{"compound": "clean W(110) surface", "system": "surface W atom (bonded to H and 10 W; level with the adsorbate-free surface's top heavy atom) beside reacted SiH3(NiPr2) (split into C6H16NSi (on W) and H (on W)), coverage 0.88 per nm²", "method": "PBEsol ΔSCF on r2SCAN+rVV10 geometries", "remark": "its lab check passed, but had no case like this; other products may be lower", "core-level W 4f7/2 binding energy (from the Fermi level, calibrated to one measured line) [eV]": 31.18, "core-level W 4f7/2 binding-energy shift (relative to the substrate's own line) [eV]": -0.21}